Computed values

With optB88-vdW//rev-vdW-DF2, we obtain for N₂H₄ on the (110) surface of molybdenum precovered with 2.9 (CH₃)₃CN species per nm² (1.75 nm² surface supercell) (remark: the same calculation in rev-vdW-DF2 missed its lab check on clean surfaces) an energy of adsorption (negative = exothermic) of -1.16 eV. With HSE06-D3//r²SCAN+rVV10, we obtain for CoCp(CO)2 adsorbed on 4H-SiC(0001), with one H on each top Si atom (coverage 1.02 per nm², intact) (remark: not checked against measurements) an adsorption energy, defined as E(adsorbate/surface) − E(surface) − E(free adsorbate) of -0.52 eV. Calculations on N₂ adsorbed at the a-HfO₂ surface with an F density of 6.7 per nm² (undissociated, 0.84 molecules/nm²) with HSE06-D3//r²SCAN+rVV10 (remark: not checked against measurements; one small patch, and a learned potential made the glass; the surface is metastable, as it has a lower form) yield an adsorption energy, defined as E(adsorbate/surface) − E(surface) − E(free adsorbate) of -0.37 eV. Calculations on aniline adsorbed on zinc-blende ZnS(110), with one H2S for each top Zn, a third of them split into SH and H (coverage 0.82 per nm², intact) with ωB97M-V//r²SCAN+rVV10 (remark: not checked against measurements; at best metastable, as a reacted form is lower in r2SCAN+rVV10) yield an adsorption energy, defined as E(adsorbate/surface) − E(surface) − E(free adsorbate) of -0.68 eV. Calculations on NH₃ on the mixed aluminum/ruthenium-terminated RuAl (110) surface with optB88-vdW//rev-vdW-DF2 (remark: the same calculation in rev-vdW-DF2 missed its lab check) yield an energy of adsorption (negative = exothermic) of -1.05 eV. Calculations on N₂H₄ on bare h-La₂O₃(0001) (undissociated, 0.83 molecules/nm²) with RPBE-D3//r²SCAN+rVV10 yield an adsorption energy, defined as E(adsorbate/surface) − E(surface) − E(free adsorbate) of -0.74 eV. Calculations on atomic F adsorbed on Si-terminated Mo3Si(110) precovered with 8.9 F per nm² (1.35 nm² cell) with r²SCAN+rVV10//rev-vdW-DF2 (remark: the same calculation in rev-vdW-DF2 missed its lab check on clean surfaces; the surface itself rearranges) yield an energy of adsorption (negative = exothermic) of -4.84 eV and an adsorption energy difference from the bare surface (positive if weaker) of 0.07 eV. With ωB97M-V//r²SCAN+rVV10, we obtain for CO adsorbed on bare rutile GeO2(110) (coverage 0.93 per nm², intact) (remark: depends on the slab's thickness) an adsorption energy, defined as E(adsorbate/surface) − E(surface) − E(free adsorbate) of -0.55 eV. Calculations on Cl-precovered Ru(0001) (6.9 Cl per nm²) with adsorbed BH₃ (1.02 nm² surface supercell) with r²SCAN+rVV10//rev-vdW-DF2 (remark: the same calculation in rev-vdW-DF2 missed its lab check on clean surfaces) yield an energy of adsorption (negative = exothermic) of -1.75 eV and an adsorption energy difference from the bare surface (positive if weaker) of 1.59 eV. With RPBE//rev-vdW-DF2, we obtain for Si2H6 adsorbed on Ru/Si-terminated CsCl-type RuSi(110) precovered with 3.1 PF3 per nm² (0.97 nm² surface supercell) (remark: the same calculation in rev-vdW-DF2 missed its lab check on clean surfaces; an adsorbate has partly split; it may split as it lands) an energy of adsorption (negative = exothermic) of -0.58 eV and an adsorption energy difference from the bare surface (positive if weaker) of 1.19 eV. Calculations on RhCp(CO)2 adsorbed on Rh(211) precovered with 1.7 (Cp) per nm² (1.78 nm² surface supercell) with RPBE//rev-vdW-DF2 (remark: the same calculation in rev-vdW-DF2 missed its lab check on clean surfaces; the layer rearranges into a higher form than its reference, and a lower one may exist; an adsorbate's ring lies on the surface, and has nearly left its metal; the search may have missed a lower arrangement of the layer) yield an energy of adsorption (negative = exothermic) of -1.28 eV. With RPBE//rev-vdW-DF2, we obtain for Al(N(CH3)2)3 adsorbed on Al/Ni-terminated NiAl(110) precovered with 8.5 CO per nm² (1.64 nm² surface supercell) (remark: the same calculation in rev-vdW-DF2 missed its lab check on clean surfaces) an energy of adsorption (negative = exothermic) of 0.40 eV. With rev-vdW-DF2//r²SCAN+rVV10, we obtain for HCOOH on the (111) face of fluorinated bixbyite Y₂O₃ with 3.1 bridging F/nm² (undissociated, 0.52 molecules/nm²) (remark: not checked against measurements; at best metastable, as a reacted form is lower in r2SCAN+rVV10) an adsorption energy, defined as E(adsorbate/surface) − E(surface) − E(free adsorbate) of -1.12 eV. With optB88-vdW//rev-vdW-DF2, we obtain for N₂H₄ on the (111) surface of iridium precovered with 2.9 PF₃ species per nm² (1.03 nm² surface supercell) (remark: the same calculation in rev-vdW-DF2 missed its lab check on clean surfaces) an energy of adsorption (negative = exothermic) of -1.78 eV and an adsorption energy difference from the bare surface (positive if weaker) of -0.13 eV. With rev-vdW-DF2, we obtain for SiH₂I₂ adsorbed on Si-terminated PtSi(011) (axes b < a < c) precovered with 15.8 Si per nm² (1.58 nm² surface supercell) (remark: this method missed its lab check on clean surfaces; the search may have missed a lower arrangement of the layer) an energy of adsorption (negative = exothermic) of -0.63 eV. Calculations on SiH₃CH₃* on Si-terminated tetragonal WSi₂(112) with F* preadsorbed at 16.9 nm⁻² (1.24 nm² surface supercell) with optB88-vdW//rev-vdW-DF2 (remark: the same calculation in rev-vdW-DF2 missed its lab check on clean surfaces; the surface itself rearranges; the layer rearranges into a lower form than its reference; the layer has a lower arrangement that the search missed; may include a further rebuilding of the surface) yield an energy of adsorption (negative = exothermic) of -0.43 eV and an adsorption energy difference from the bare surface (positive if weaker) of -0.05 eV. Calculations on Al-terminated Ni₂Al₃(10-11) slab carrying adsorbed Al(N(CH₃)₂)Cl₂ with r²SCAN+rVV10//rev-vdW-DF2 (remark: the same calculation in rev-vdW-DF2 missed its lab check) yield an energy of adsorption (negative = exothermic) of -3.03 eV and a reaction energy of formation from solid aluminum and the gases CH₄, NH₃, HCl and H₂ of -3.41 eV. With HSE06-D3//r²SCAN+rVV10, we obtain for Mo(CO)₆ on GaN(0001) where each top Ga atom carries either OH (three in four) or H₂O (one in four) (undissociated, 0.95 molecules/nm²) (remark: not checked against measurements; the slab has an unscreened polarization field; the surface is metastable, as it has a lower form) an adsorption energy, defined as E(adsorbate/surface) − E(surface) − E(free adsorbate) of -0.45 eV. With r²SCAN+rVV10, we obtain for RuCp2 adsorbed on fluorinated bixbyite In2O3(111), with 10.1 F per nm² (undissociated, 0.56 molecules/nm²) (remark: not checked against measurements; the gap nearly closes, so it's sensitive to the cell and method; one of several forms of this termination) an adsorption energy, defined as E(adsorbate/surface) − E(surface) − E(free adsorbate) of -0.94 eV. Calculations on Ni(CH₂CHCH₂)₂ adsorbed on the Cl-precovered (5.2 nm⁻²), Ni/Si-terminated NiSi(111) surface (1.16 nm² surface supercell) with r²SCAN+rVV10//rev-vdW-DF2 (remark: the same calculation in rev-vdW-DF2 missed its lab check on clean surfaces; the layer rearranges into a higher form than its reference, and a lower one may exist; the search may have missed a lower arrangement of the layer) yield an energy of adsorption (negative = exothermic) of -1.95 eV. Calculations on XeF₂ on Si(100)(2×1) with a single NH₂ and a single H on each dimer, the NH₂ groups aligned on one side of the row (undissociated, 0.85 molecules/nm²) with RPBE-D3//r²SCAN+rVV10 (remark: not checked against measurements; at best metastable, as a reacted form is lower in r2SCAN+rVV10) yield an adsorption energy, defined as E(adsorbate/surface) − E(surface) − E(free adsorbate) of -0.28 eV. With rev-vdW-DF2, we obtain for Ti(CH3)Cl3 adsorbed on Al-terminated Al3Ti(110) (remark: this method missed its lab check) an energy of adsorption (negative = exothermic) of -2.25 eV and an energy of formation from Ti(s), CH₄(g), HCl(g) and H₂(g) of -5.18 eV. Calculations on IrF₆ on Si-terminated IrSi(011) (cell axes b < a < c) pre-covered with 7.6 I/nm² (1.57 nm² surface supercell) with rev-vdW-DF2 (remark: this method missed its lab check on clean surfaces; the layer rearranges into a higher form than its reference, and a lower one may exist) yield an energy of adsorption (negative = exothermic) of -2.43 eV. With r²SCAN+rVV10, we obtain for CF/anatase-TiO₂(101), clean surface (undissociated, 0.86 molecules/nm²) (remark: not checked against measurements; a self-trapped state could be lower; the gap nearly closes, so it's sensitive to the cell and method; at best metastable, as a reacted form is lower in r2SCAN+rVV10; a bond of the surface opens) an adsorption energy, defined as E(adsorbate/surface) − E(surface) − E(free adsorbate) of -3.05 eV.